Computed values

hafnium oxide (HfO<sub>2</sub>) in Pca2<sub>1</sub>, orthorhombic, La incorporated on the Hf sublattice complexed with Ta incorporated on the Hf sublattice, charge -3, spin 1/2, about C1 symmetry, nucleus: Hf with 7 O at 2.05 to 2.20 Å, 3.44 Å from the atom with the most spin
functional: HSE
remark: the electron may be partly the host's own
net unpaired spin inside the atomic Voronoi polyhedron: 0.007 electrons
s contribution to the site's PAW-sphere spin magnetisation: 0.001 electrons
d contribution to the site's PAW-sphere spin magnetisation: 0.007 electrons

4H-SiC, S incorporated on the C sublattice complexed with S incorporated on the C sublattice, 4H polytype, charge +1, spin 1/2, on the hexagonal site of C and the quasi-cubic site of C, about Cs symmetry, nucleus: Si with 3 C at 1.84 to 1.86 Å and 1 S at 2.29 Å, with the most spin
functional: HSE
net unpaired spin inside the atomic Voronoi polyhedron: 0.249 electrons
s contribution to the site's PAW-sphere spin magnetisation: 0.010 electrons
atomic p spin population ρ<sub>p</sub> (PAW sphere): 0.089 electrons
d contribution to the site's PAW-sphere spin magnetisation: 0.018 electrons